Calculated properties

revTPSS predicts that PbSbO2I in No. 107 has a volume per atom of 21.0 Å^3/atom.